DFT results

## Ag2Sn in P-62m, Pb substituting for Ag (13-fold site), 1 in 18
r2SCAN results
remark: doubtful: the cells may differ in a second way, such as a distortion that only some of them made, so their differences needn't come from the stated change
ΔE_sub: 0.4 eV

## CsCl-type PdCu, substitutional tin impurity at the copper site (SnCu), 1 in 16
r2SCAN results
ΔE_sub: -1.8 eV

## YNbSi in P4/nmm, #129, substitutional tantalum impurity at the niobium site (TaNb), 1 in 8
PBEsol results
ΔE_sub: 0.1 eV

## SnS2 in R-3m, Fe substituting for Sn (site 1 of 2), 1 in 12
rVV10 results
remark: doubtful: the run may have ended in a false, metastable or unconverged electronic or spin state
ΔE_sub: 0.8 eV

## LiAlO2 in I41/amd, Hg substituting for Al, 1 in 10
WC results
ΔE_sub: 9.8 eV

## Al₂AsSb in C2/m, #12, substitutional silicon impurity at the antimony site (SiSb), 1 in 18
PBEsol results
ΔE_sub: 0.6 eV

## Ti2CoGa in P4/mmm, Pd substituting for Co, 1 in 8
LDA results
remark: doubtful: it includes the strain energy of another functional's geometry
ΔE_sub: -0.1 eV

## Ta₃Pd in Pm3̄n, #223, substitutional zinc impurity at the palladium site (ZnPd), 1 in 8
MS-PBEl results
remark: doubtful: it includes the strain energy of another functional's geometry
ΔE_sub: 0.9 eV

## Au₃Cu₂ in I4/mmm, #139, substitutional platinum impurity at the copper site (PtCu), 1 in 10
PBEsol results
ΔE_sub: 0.1 eV

## AlB2-type YB₂, substitutional antimony impurity at the yttrium site (SbY), 1 in 18
HSE06 results
ΔE_sub: 3.4 eV

## TaNbV₂N₄ in P6̄m2, #187, substitutional oxygen impurity at the nitrogen site (O_N) (next to 3 Ta and 3 V), 1 in 16
r2SCAN results
ΔE_sub: -1.2 eV

## LaCuZnGa₂ in I4̄m2, #119, substitutional nickel impurity at the copper site (NiCu), 1 in 5
optB88-vdW results
remark: doubtful: it includes the strain energy of another functional's geometry
ΔE_sub: -0.1 eV

## cubic rubidium hexaiodopalladate in Fm-3m, #225, K replacing Rb, 1 of 8 replaced
r2SCAN results
ΔE_sub: 0.2 eV

## HfRhNi2 in P4/mmm, Pd substituting for Rh, 1 in 8
N12 results
remark: doubtful: it includes the strain energy of another functional's geometry
ΔE_sub: -0.1 eV

## HfCoSi in Pnma, #62, substitutional palladium impurity at the cobalt site (PdCo), 1 in 8
BEEF-vdW results
ΔE_sub: 0.1 eV

## 3R-NbSe2 in R3m, S substituting for Se (site 1 of 2), 1 in 32
PET-MAD-S 1.6 (machine-learned potential) results
remark: doubtful: it includes the strain energy of another functional's geometry
ΔE_sub: -0.2 eV

## Al2SSe2 in I41md, P substituting for S, 1 in 6
r2SCAN results
ΔE_sub: 2.5 eV

## Hg₃Zn₃SeTe₅ in Pm, #6, substitutional copper impurity at the mercury site (CuHg) (site 3 of 3), 1 in 6
HSE06 results
remark: doubtful: it includes the strain energy of another functional's geometry
ΔE_sub: 0.6 eV

## Ba2IrO4 in I4/mmm, Sn substituting for Ir, 1 in 5
r²SCAN+SOC results
ΔE_sub: -3.2 eV

## PbTi₃O₇ in P2₁/m, #11, substitutional vanadium impurity at the titanium site (site 3 of 3), 1 in 12
HSE06 results
remark: doubtful: it includes the strain energy of another functional's geometry
ΔE_sub: 1.8 eV

## Ti₅Se₄ in I4/m, #87, substitutional iridium impurity at the titanium site (IrTi) (12-fold site), 1 in 15
vdW-DF-C09 results
remark: doubtful: it includes the strain energy of another functional's geometry
ΔE_sub: 0.7 eV

## Ti₃Pd₄ in R3̄, #148, substitutional cobalt impurity at the palladium site (CoPd) (8-fold site), 1 in 16
BLYP results
remark: doubtful: it includes the strain energy of another functional's geometry
ΔE_sub: 0.1 eV

## Si3C in P-6m2, P substituting for C, 1 in 8
r2SCAN results
ΔE_sub: -1.8 eV

## Zn₂MnPN₄ in Fmm2, #42, substitutional aluminum impurity at the zinc site (AlZn), 1 in 8
LDA results
remark: doubtful: it includes the strain energy of another functional's geometry
ΔE_sub: -2.5 eV

## Ag₃AsS₄ in I4̄2m, #121, substitutional bismuth impurity at the sulfur site (BiS), 1 in 32
LDA results
remark: doubtful: it includes the strain energy of another functional's geometry
ΔE_sub: 1.4 eV

## BaIrF₆ in R3̄m, #166, substitutional potassium impurity at the barium site (KBa), 1 in 8
PBEsol results
ΔE_sub: 4.1 eV

## Cd₅HgSe₆ in R3, #146, substitutional phosphorus impurity at the selenium site (PSe) (site 3 of 4), 1 in 12
MACE-MPA-0+D3(BJ) (machine-learned potential) results
ΔE_sub: 1.4 eV

## BeAg₂SnS₄ in I4̄, #82, substitutional indium impurity at the tin site (InSn), 1 in 4
HSE06 results
remark: doubtful: it includes the strain energy of another functional's geometry
ΔE_sub: 0.7 eV

## CaMgS2O8 in P-3m1, Au substituting for Mg, 1 in 6
PBEsol results
ΔE_sub: 8.6 eV

## Ni5InP in P4/mmm, Co substituting for Ni (12-fold site), 1 in 20
HSE06 results
ΔE_sub: 1.5 eV

## MgCr₅Se₈ in I4̄m2, #119, substitutional molybdenum impurity at the chromium site (MoCr) (4-fold site), 1 in 10
SOGGA results
ΔE_sub: 1.6 eV

## PH₄I in P4/nmm, #129, substitutional antimony impurity at the phosphorus site (SbP), 1 in 8
LDA results
remark: doubtful: it includes the strain energy of another functional's geometry
ΔE_sub: 1.7 eV